SnGeTe2 (Cmcm) by revTPSS (remark: doubtful: it includes the strain energy of another functional's geometry) → energy of mixing from GeTe and SnTe in the I4/mmm structure 7.599 meV/atom